Simulation summary

compound	space group	method	remark	energy of formation [eV per atom]
GaIn4P3Sb2	Imm2, No. 44	HSE06	doubtful: it includes the strain energy of another functional's geometry	-0.25